ThAg₂Ba₂Se₅ [C2/m] by r2SCAN+rVV10 -> density-of-states mass of conduction electrons 0.62 mₑ, 300 K effective density of conduction-band states NC 1.2e+19 cm⁻³, energy separation to the next conduction band 0.92 eV, mh 0.76 mₑ, m*_DOS,h 0.89 mₑ, effective DOS Nv (T = 300 K) 2.1e+19 cm⁻³
MnP2S6 [R3] by r2SCAN+rVV10 -> density-of-states mass of conduction electrons 4.8 mₑ, 300 K effective density of conduction-band states NC 2.6e+20 cm⁻³, energy distance to the next-lowest conduction band with the same spin orientation 0.18 eV, energy separation to the opposite-spin conduction band minimum 0.70 eV, mh 1.7 mₑ, m*_DOS,h 4.7 mₑ
Li₂MnFeB₂O₆ [Cc] by r2SCAN+U -> density-of-states mass of conduction electrons 0.74 mₑ, 300 K effective density of conduction-band states NC 1.6e+19 cm⁻³, energy distance to the next-lowest conduction band with the same spin orientation 0.18 eV, mh 26 mₑ, m*_DOS,h 16 mₑ, effective DOS Nv (T = 300 K) 1.6e+21 cm⁻³
Cs3Ba2US6 [C2/m] by r2SCAN+rVV10 -> density-of-states mass of conduction electrons 5.8 mₑ, 300 K effective density of conduction-band states NC 3.5e+20 cm⁻³, energy distance to the next-lowest conduction band with the same spin orientation 0.00 eV, energy separation to the opposite-spin conduction band minimum 0.46 eV, m*_DOS,h 19 mₑ, effective DOS Nv (T = 300 K) 2e+21 cm⁻³
SrSn2Se3 [Pmc21] by r2SCAN+rVV10 -> density-of-states mass of conduction electrons 0.22 mₑ, 300 K effective density of conduction-band states NC 2.6e+18 cm⁻³, energy separation to the next conduction band 0.84 eV, mh 0.37 mₑ, m*_DOS,h 0.59 mₑ, effective DOS Nv (T = 300 K) 1.1e+19 cm⁻³
Co2Cr3O12 [Pbcn] by r2SCAN+U -> density-of-states mass of conduction electrons 2.7 mₑ, 300 K effective density of conduction-band states NC 1.1e+20 cm⁻³, energy distance to the next-lowest conduction band with the same spin orientation 0.20 eV, mh 13 mₑ, m*_DOS,h 7.2 mₑ, effective DOS Nv (T = 300 K) 4.9e+20 cm⁻³
C₂H₈NO₅P [P2₁/c] by r2SCAN+rVV10 -> density-of-states mass of conduction electrons 6.8 mₑ, 300 K effective density of conduction-band states NC 4.4e+20 cm⁻³, energy separation to the next conduction band 0.00 eV, mh 11 mₑ, m*_DOS,h 17 mₑ, effective DOS Nv (T = 300 K) 1.7e+21 cm⁻³
Ba₂CmSbO₆ [R3̄] by r2SCAN -> density-of-states mass of conduction electrons 0.42 mₑ, 300 K effective density of conduction-band states NC 6.9e+18 cm⁻³, energy distance to the next-lowest conduction band with the same spin orientation 0.50 eV, mh 1.6 mₑ, m*_DOS,h 3.3 mₑ, effective DOS Nv (T = 300 K) 1.5e+20 cm⁻³
Rb4Ga2S5 [P-1] by r2SCAN+rVV10 -> density-of-states mass of conduction electrons 0.35 mₑ, 300 K effective density of conduction-band states NC 5.2e+18 cm⁻³, energy separation to the next conduction band 0.44 eV, mh 7.7 mₑ, m*_DOS,h 7.2 mₑ, effective DOS Nv (T = 300 K) 4.8e+20 cm⁻³
LiTlCe2S4 [Cmcm] by r2SCAN+rVV10 -> density-of-states mass of conduction electrons 2.0 mₑ, 300 K effective density of conduction-band states NC 7.4e+19 cm⁻³, energy distance to the next-lowest conduction band with the same spin orientation 0.00 eV, m*_DOS,h 24 mₑ, effective DOS Nv (T = 300 K) 3e+21 cm⁻³, E(VB) − E(VB−1) in the spin channel of the valence-band maximum 0.00 eV
C₁₆H₁₄F₃N₅O [P2₁] by r2SCAN+rVV10 -> density-of-states mass of conduction electrons 22 mₑ, 300 K effective density of conduction-band states NC 2.5e+21 cm⁻³, energy separation to the next conduction band 0.00 eV, mh 32 mₑ, m*_DOS,h 12 mₑ, effective DOS Nv (T = 300 K) 1.1e+21 cm⁻³
Dy₂O₂S [P3̄m1] by r2SCAN -> density-of-states mass of conduction electrons 1.0 mₑ, 300 K effective density of conduction-band states NC 2.7e+19 cm⁻³, energy separation to the next conduction band 2.24 eV, mh 1.1 mₑ, m*_DOS,h 2.8 mₑ, effective DOS Nv (T = 300 K) 1.2e+20 cm⁻³
CrCsO₃F [Cc] by r2SCAN -> density-of-states mass of conduction electrons 11 mₑ, 300 K effective density of conduction-band states NC 9.6e+20 cm⁻³, energy separation to the next conduction band 0.00 eV, mh 9.9 mₑ, m*_DOS,h 7.7 mₑ, effective DOS Nv (T = 300 K) 5.4e+20 cm⁻³
VMgSiO₅ [Cc] by r2SCAN+U -> density-of-states mass of conduction electrons 2.4 mₑ, 300 K effective density of conduction-band states NC 9.5e+19 cm⁻³, energy distance to the next-lowest conduction band with the same spin orientation 0.06 eV, energy separation to the opposite-spin conduction band minimum 0.79 eV, mh 4.6 mₑ, m*_DOS,h 4.4 mₑ
RbAlCl4 [Pnma] by r2SCAN+rVV10 -> density-of-states mass of conduction electrons 0.42 mₑ, 300 K effective density of conduction-band states NC 6.9e+18 cm⁻³, energy separation to the next conduction band 0.94 eV, mh 4.6 mₑ, m*_DOS,h 9.0 mₑ, effective DOS Nv (T = 300 K) 6.8e+20 cm⁻³
SrBaRb₂Cl₆ [P2₁/c] by r2SCAN+rVV10 -> density-of-states mass of conduction electrons 0.43 mₑ, 300 K effective density of conduction-band states NC 7.1e+18 cm⁻³, energy separation to the next conduction band 0.71 eV, mh 7.6 mₑ, m*_DOS,h 12 mₑ, effective DOS Nv (T = 300 K) 1.1e+21 cm⁻³
Ag₂O [Cmcm] by r2SCAN -> density-of-states mass of conduction electrons 1.7 mₑ, 300 K effective density of conduction-band states NC 5.7e+19 cm⁻³, energy separation to the next conduction band 0.81 eV, mh 1.0 mₑ, m*_DOS,h 2.2 mₑ, effective DOS Nv (T = 300 K) 8.1e+19 cm⁻³
K₃I₂Br [P3̄m1] by r2SCAN+rVV10 -> density-of-states mass of conduction electrons 0.36 mₑ, 300 K effective density of conduction-band states NC 5.5e+18 cm⁻³, energy separation to the next conduction band 1.22 eV, mh 2.6 mₑ, m*_DOS,h 4.2 mₑ, effective DOS Nv (T = 300 K) 2.1e+20 cm⁻³
NdAsO₄ [P2₁/c] by r2SCAN -> density-of-states mass of conduction electrons 0.48 mₑ, 300 K effective density of conduction-band states NC 8.4e+18 cm⁻³, energy separation to the next conduction band 0.71 eV, mh 6.2 mₑ, m*_DOS,h 6.8 mₑ, effective DOS Nv (T = 300 K) 4.5e+20 cm⁻³
BaIn2Se4 [I422] by r2SCAN+rVV10 -> density-of-states mass of conduction electrons 0.65 mₑ, 300 K effective density of conduction-band states NC 1.3e+19 cm⁻³, energy separation to the next conduction band 1.30 eV, mh 1.2 mₑ, m*_DOS,h 3.4 mₑ, effective DOS Nv (T = 300 K) 1.6e+20 cm⁻³
RhTlRb₂Br₆ [Fm3̄m] by r2SCAN+rVV10 -> density-of-states mass of conduction electrons 4.4 mₑ, 300 K effective density of conduction-band states NC 2.3e+20 cm⁻³, energy separation to the next conduction band 0.00 eV, mh 0.71 mₑ, m*_DOS,h 1.4 mₑ, effective DOS Nv (T = 300 K) 4.3e+19 cm⁻³
TlK₂RbCl₄ [P2/m] by r2SCAN+rVV10 -> density-of-states mass of conduction electrons 0.74 mₑ, 300 K effective density of conduction-band states NC 1.6e+19 cm⁻³, energy separation to the next conduction band 0.72 eV, mh 4.1 mₑ, m*_DOS,h 5.4 mₑ, effective DOS Nv (T = 300 K) 3.1e+20 cm⁻³
C₃₂H₃₂N₂O₄S₄ [P1̄] by r2SCAN+rVV10 -> density-of-states mass of conduction electrons 2.4 mₑ, 300 K effective density of conduction-band states NC 9.1e+19 cm⁻³, energy separation to the next conduction band 0.31 eV, mh 29 mₑ, m*_DOS,h 9.9 mₑ, effective DOS Nv (T = 300 K) 7.8e+20 cm⁻³
MgLi₃K₃Br₈ [R3̄m] by r2SCAN+rVV10 -> density-of-states mass of conduction electrons 0.38 mₑ, 300 K effective density of conduction-band states NC 5.9e+18 cm⁻³, energy separation to the next conduction band 1.01 eV, mh 2.8 mₑ, m*_DOS,h 7.4 mₑ, effective DOS Nv (T = 300 K) 5.1e+20 cm⁻³
NpBa₄N₅ [I4] by r2SCAN -> density-of-states mass of conduction electrons 5.4 mₑ, 300 K effective density of conduction-band states NC 3.2e+20 cm⁻³, energy separation to the next conduction band 0.46 eV, mh 1.0 mₑ, m*_DOS,h 2.7 mₑ, effective DOS Nv (T = 300 K) 1.1e+20 cm⁻³
GaMnBa₂S₅ [Cmc2₁] by r2SCAN+rVV10 -> density-of-states mass of conduction electrons 3.4 mₑ, 300 K effective density of conduction-band states NC 1.6e+20 cm⁻³, energy distance to the next-lowest conduction band with the same spin orientation 1.19 eV, mh 2.0 mₑ, m*_DOS,h 4.1 mₑ, effective DOS Nv (T = 300 K) 2.1e+20 cm⁻³
PdSrO₃ [C222₁] by r2SCAN -> density-of-states mass of conduction electrons 2.6 mₑ, 300 K effective density of conduction-band states NC 1.1e+20 cm⁻³, energy separation to the next conduction band 0.03 eV, mh 5.6 mₑ, m*_DOS,h 9.4 mₑ, effective DOS Nv (T = 300 K) 7.3e+20 cm⁻³
SrLiP₃O₉ [P1̄] by r2SCAN -> density-of-states mass of conduction electrons 0.53 mₑ, 300 K effective density of conduction-band states NC 9.8e+18 cm⁻³, energy separation to the next conduction band 1.74 eV, mh 12 mₑ, m*_DOS,h 12 mₑ, effective DOS Nv (T = 300 K) 1e+21 cm⁻³
VSn₃Sr₄O₁₂ [Fmmm] by r2SCAN+U -> density-of-states mass of conduction electrons 2.1 mₑ, 300 K effective density of conduction-band states NC 7.7e+19 cm⁻³, energy distance to the next-lowest conduction band with the same spin orientation 0.01 eV, energy separation to the opposite-spin conduction band minimum 0.76 eV, mh 6.1 mₑ, m*_DOS,h 3.2 mₑ
UY₃Tl₄S₈ [R3̄m] by r2SCAN+rVV10 -> density-of-states mass of conduction electrons 1.2 mₑ, 300 K effective density of conduction-band states NC 3.3e+19 cm⁻³, energy distance to the next-lowest conduction band with the same spin orientation 0.06 eV, mh 2.8 mₑ, m*_DOS,h 2.9 mₑ, effective DOS Nv (T = 300 K) 1.3e+20 cm⁻³
ZnHgP₂O₇ [C2] by r2SCAN -> density-of-states mass of conduction electrons 0.50 mₑ, 300 K effective density of conduction-band states NC 8.8e+18 cm⁻³, energy separation to the next conduction band 3.70 eV, mh 1.5 mₑ, m*_DOS,h 2.3 mₑ, effective DOS Nv (T = 300 K) 8.9e+19 cm⁻³
Pd₃Se₂S [P4₂/mbc] by r2SCAN -> density-of-states mass of conduction electrons 0.51 mₑ, 300 K effective density of conduction-band states NC 9.1e+18 cm⁻³, energy separation to the next conduction band 0.00 eV, mh 3.3 mₑ, m*_DOS,h 5.9 mₑ, effective DOS Nv (T = 300 K) 3.6e+20 cm⁻³